Simulation summary

When monoclinic Al3 Cu1 O6 (P2/m) is calculated with DFT (r2SCAN), the theoretical density is 3.37 g/cm^3, the decomposition energy (negative if stable) is 90 meV/atom and the cohesive energy per atom is 5.72 eV per atom.